Simulation summary

Q: What does MACE-MPA-0 (machine-learned potential) give for Ta2WN3 [P-62m]?
A: The mean atomic volume is 11.0 Å^3/atom.

Task: estimate the DFT (PBEsol) result for LaIn₃ [Pm-3m].
Answer: mean atomic volume 26.0 Å^3/atom

Q: What does DFT (PBE) give for InGa₂Sb₃ [I-4m2]?
A: The Hill-averaged shear modulus GH is 24.71 GPa, the E_VRH is 62.16 GPa, the elastic tensor component C11 is 79.01 GPa, the elastic tensor component C12 is 17.79 GPa, the elastic tensor component C13 is 31.11 GPa and the elastic tensor component C33 is 66.72 GPa.

Task: estimate the LAK result for InGaAlN₃ [P3m1].
Answer: mean atomic volume 12.8 Å^3/atom